DFT results

formula & case & functional & remark & d_avg(OH–cation) for 3-fold coordination at the positive polar surface [angstrom] & mean net charge from Bader analysis of OH with 3 cation neighbours on the polarisation's positive face [e] \\
\hline
unsupported 4-cation-layer (101) slab cleaved from ferroelectric o-HfO2 (Pca21) & polar along c, each face carrying 3 H2O per 36 Å² cell, with 1 H⁺ fewer on the positive face and 1 more on the negative face & r2SCAN+rVV10 & not checked against measurements & 2.24 & -0.67 \\